Computed values

| crystal | space group | case | theory | remark | result |
|---|---|---|---|---|---|
| KMnCl₃ | Pm3̄m | under 4 GPa pressure | HSE06 hybrid DFT | - | net magnetization 0.00 μB/atom |
| C₇H₁₀O₅ | P1 | under 4 GPa pressure | r2SCAN+D3(BJ) | doubtful | relative change in volume ΔV/V_0 -16.50 % |
| CuCo₂CrO₄ | C2/m | biaxially strained by +2.4% in the (001) plane | DFT (PBEsol) | - | net magnetization 0.53 μB/atom |
| MoCr₄Ga | F4̄3m | - | r2SCAN meta-GGA | - | Poisson's ratio from the Hill-averaged bulk and shear moduli 0.312; longitudinal wave speed c_L in a polycrystal 6.782 km s⁻¹; transverse acoustic velocity v_T in polycrystalline form 3.543 km s⁻¹; θ_D from elastic constants 506.8 K |
| ordered Hg₀.₂₅Zn₀.₇₅S₀.₂₅Se₀.₇₅ | Cm | biaxially strained by +1.2% in the (001) plane | r2SCAN meta-GGA | - | first-shell Zn bond distance (max.) 2.493 angstrom; strain perpendicular to the (001) plane -1.269 % |
| NbSiSe | P4/nmm | biaxially strained by +0.8% in the (001) plane | DFT-LDA | - | DOS near E_F (about ±0.2 eV) 0.452 states/eV per atom |
| V₂GaB | P6₃/mmc | - | v2-sregTM | - | DOS near E_F (about ±0.2 eV) 0.359 states/eV per atom |
| TiNiAl6 | C2/m | - | r2SCAN meta-GGA | - | average volume per atom 14.8 Å3/atom |
| ordered Cs₀.₅K₀.₅MgSb₀.₇₅As₀.₂₅ | I4mm | - | HSE06 hybrid DFT | - | θ_D from elastic constants 187.8 K |
| Ti₂Nb₃Ru₅ | P4/mmm | under 5 GPa pressure | r2SCAN meta-GGA | - | average volume per atom 14.9 Å3/atom |
| Sn₃Ge₂Si₇ | P3m1 | biaxially strained by +1% in the (112̄0) plane | r2SCAN+SOC | - | average volume per atom 24.4 Å3/atom |
| ordered In₀.₅Al₀.₅P₀.₅As₀.₅ | P3m1 | - | HSE06 hybrid DFT | - | calculated direct band gap 1.931 eV |
| CsRbIrCl4Br2 | I-4m2 | - | optB88-vdW | doubtful: the smearing may have much effect on the result | DOS near E_F (about ±0.2 eV) 1.149 states/eV per atom; largest atomic spin magnetic moment 0.000 μ_B |
| TiCoSi | Pnma | - | DFT-LDA | - | DOS near E_F (about ±0.4 eV) 0.768 states/eV per atom |
| K₂PuCl₆ | C2/m | - | DFT (PBEsol) | without LO-TO splitting | highest phonon wavenumber at q = 0 (without LO–TO splitting) 291 cm-1 |
| CaMg₅GaSn | C2/c | - | HSE06 hybrid DFT | - | calculated energy band gap 0.00 eV |